Calculated properties

Calculations on an O atom (bonded to 2 Ga and 1 Zn; 3.04 Å from the defect) (the higher in coupling of 2 such) at an O vacancy (charge 0; the missing O was bonded to 1 Ga and 3 Zn; nearest metals Zn at 1.5 Å, Ga at 1.6 Å, Zn at 2.0 Å, Zn at 2.7 Å and Zn at 3.5 Å) in amorphous In-Ga-Zn oxide (In:Ga:Zn = 1:3:6) with LAK on r2SCAN geometries (remark: such values missed their lab check; a learned potential made the glass) yield a ¹⁷O QCC (C_Q) of 5.82 MHz.

With HSE06 hybrid DFT, we obtain for a boron–hafnium defect pair (B_Si–Hf_Si) in alpha-quartz SiO₂ (0 charge state, S = 1/2, symmetry close to C1) a total boron spin population of -0.01 electrons, a total hafnium spin population of 0.00 electrons, a total oxygen spin population of 1.01 electrons and a total silicon spin population of 0.00 electrons.

Calculations on the decomposition of surface-bound H₂ to 2 surface-bound hydrogen atoms on Mo(321) already carrying 6.3 I per nm² (supercell area of 1.11 nm²) with optB88-vdW//rev-vdW-DF2 (remark: the same calculation in rev-vdW-DF2 missed its lab check on clean surfaces' barriers; getting through the layer probably has a higher barrier; the saddle is mainly another motion than the bond's breaking; it binds differently on the clean surface) yield a transition-state destabilisation relative to the clean surface, both energies referenced to the gas (positive = less stable) of 0.43 eV.

With LAK on r2SCAN geometries, we obtain for an O atom (bonded to 1 Ga and 2 Zn; 3.88 Å from the defect) at interstitial H (charge -1; as a hydroxyl; nearest metals Zn at 2.4 Å, Zn at 2.4 Å, Ga at 2.5 Å, Zn at 2.9 Å and Zn at 3.1 Å) in amorphous GaZnO_x (Ga/Zn = 1/2) (remark: such values missed their lab check; a learned potential made the glass; metals trap two of the electrons, and in HSE06 such forms are almost never as stable as charge +1; includes a lasting rearrangement of the glass) a ¹⁷O QCC (C_Q) of 3.78 MHz.

Calculations on the reaction H2(g) + Cl* → H* + HCl(g) (exchange with a surface group; the molecule's H atom bonds to the surface group's Cl atom, and the rest of the molecule stays on the surface) at a surface Al atom on otherwise clean AlN(112̄0) (an adjacent nitrogen terminated by hydrogen, lateral cell area 1.07 nm²) with RPBE//r2SCAN+rVV10 (remark: not checked against measurements) yield a reactant adsorption energy (negative if bound) of -0.05 eV and a ΔE from infinitely separated reactants to infinitely separated products of 1.55 eV.

Calculations on a silicon–oxygen defect pair (Si_Hf–Oᵢ) in orthorhombic HfO₂ (Pca2₁, orthorhombic) (charge +2, at a 3-fold site of O, C1 symmetry, atom: the defect's Si, with 5 O as neighbours) with r2SCAN meta-GGA yield an on-site IFC along the stiffest principal axis (rest of the lattice fixed) of 44.9 eV/Å², an on-site force constant along the intermediate principal axis (all other atoms fixed) of 38.7 eV/Å² and an on-site force constant along the softest direction (all other atoms fixed) of 25.1 eV/Å².

With RPBE//rev-vdW-DF2, we obtain for the surface reaction CH₃N(C)CH₂CHCH₂_ads → CH₃N(C)CH₂CCH₂_ads + H_ads on single-crystal Ni(111) (remark: not checked against measurements) a surface reaction energy ΔE, each adsorbate in its own cell of 0.24 eV.

Calculations on an H atom (of a hydroxyl; nearest O at 0.979 and 2.02 Å; its O has Ga at 2.21 Å (which has 5 O), In at 2.22 Å (5 O), In at 2.32 Å (5 O)) at an O vacancy holding two H (charge +2; as one H on metal and a hydroxyl; the missing O was bonded to 3 In; nearest metals In at 2.1 Å, In at 2.1 Å, In at 2.2 Å, In at 3.0 Å and In at 3.5 Å) in amorphous In-Ga-Zn-O (In:Ga:Zn = 4:1:1) with HSE06 on r2SCAN geometries (remark: such values missed their lab check, which had only other elements; a learned potential made the glass; the structure isn't a minimum in HSE06) yield a ²H QCC (C_Q) of 0.259 MHz and an electric-field-gradient (EFG) asymmetry η of 0.06.

With PBEsol ΔSCF on r2SCAN+rVV10 geometries, we obtain for a surface Ga atom (bonded to 3 O, and to O of the adsorbate; 0.2 Å below the adsorbate-free surface's top heavy atom) beside intact adsorbed MeOH on bare (010)-oriented β-Ga₂O₃ surface (adsorption density 0.73 nm⁻²) (remark: its lab check passed, but had no case like this; the surface is metastable, as it has a lower form) a ΔE_B(Ga 2p3/2) relative to the substrate line of -0.10 eV.

With r2SCAN+rVV10//rev-vdW-DF2, we obtain for Al(C₂H₅)₃(ads) on (Al,Sc)-terminated Al₃Sc(111) with Br preadsorbed at 6.9 nm⁻² (supercell area of 1.16 nm²) (remark: the same calculation in rev-vdW-DF2 missed its lab check on clean surfaces; it binds differently on the clean surface) a ΔE_ads relative to the clean surface (positive = weaker adsorption) of 0.82 eV.

With r2SCAN+rVV10//rev-vdW-DF2, we obtain for Rh(cyclo[C(CHCH₃)CHCHCHCH])(cod)* → Rh(cod)* + cyclo[C(CHCH₃)CHCHCHCH]* on Rh(211) (cod: 1,5-cyclooctadiene) (remark: the same calculation in rev-vdW-DF2 missed its lab check; a bond is so stretched that an adsorbate may be little more than its pieces; an adsorbate's ring lies on the surface, and has nearly left its metal; the slab's lower magnetic state isn't used) an E_TS − E_IS, with the adsorbed reactant as initial state of 0.28 eV.

Calculations on an N atom (in C5H12CuNO; bonded to 3 C and Cu) of the adsorbed product of the step Si-H* + Cu(dmap)2 → Si-Cu(dmap)* + Hdmap (dmap = 1-dimethylamino-2-propoxo) on Si(100)-(2×1), with one H on each dimer atom (coverage 0.85 per nm²) with r2SCAN on r2SCAN+rVV10 geometries (remark: the product may have lower forms) yield a net Bader charge of the nitrogen atom in the ground state of -1.11 e, a Bader charge of N with the core hole (hole charge included) of -1.14 e and a core-hole-induced increase in the adsorbate's Bader electron count (overestimates CT) of 0.32.

Calculations on the reaction Ru(acac)3* → Ru(CH3C(O)CHC(CH2)O)(acac)2* + H* on Ru(10-15) precovered with 10.6 B per nm² (1.69 nm² cell, acac: acetylacetonate) with rev-vdW-DF2 (remark: this method missed its lab check on clean surfaces' barriers; the surface itself rearranges; the search may have missed a lower arrangement of the layer) yield an energy of the activated complex relative to the reactant in the gas phase of -2.72 eV.

Calculations on the recoil ejection of CuH from the surface of initially clean Cu(111) surface with H at a coverage of 13.7 × 10¹⁴ cm⁻² (collective kick of the CuH unit (shared ligands in) along the surface normal, outward, 9 Cu–Cu, 2 Cu–H and 2 H–Cu bonds to the surface, Cu at −0.79 Å relative to the highest atom, 0.66 nm² cell, 0 K, one 5.716 eV trajectory, departing species = kicked atoms with ligands that went along, minus any shed) with r2SCAN molecular dynamics yield a perpendicular kinetic energy of the ejecting fragment, t = 13.95 fs of 5.20 eV, a perpendicular kinetic energy of the ejecting fragment, t = 26.97 fs of 4.81 eV, a perpendicular kinetic energy of the ejecting fragment, t = 40.17 fs of 3.99 eV, a perpendicular kinetic energy of the ejecting fragment, t = 55.57 fs of 2.87 eV, a perpendicular kinetic energy of the ejecting fragment, t = 73.17 fs of 1.84 eV and a perpendicular kinetic energy of the ejecting fragment, t = 99.57 fs of 0.96 eV.

Calculations on a C atom (bonded to 3 H and N; one of 2 alike) of intact adsorbed HNMe2 on bare (101̄0)-oriented β-Si₃N₄ surface (adsorption density 0.76 nm⁻²) with r2SCAN ΔSCF on r2SCAN+rVV10 geometries (remark: its lab check passed, but had no case like this; a bond of the surface opens) yield a C 1s BE (vs. E_vac of the adsorbate-free surface, one-point calibration to experiment) of 292.75 eV.

Calculations on the reaction HCl(g) → Cl(surface) + 1/2 H2(g) on Ge(111), with one Cl on each top Ge atom, after adsorbing 6.4 Cl per nm² (1.25 nm² cell) with r2SCAN+rVV10 (remark: this method missed its lab check on metals; a rebuilt layer, which a real surface needn't reach) yield a coverage-averaged reaction energy, 0 → this coverage of -0.13 eV.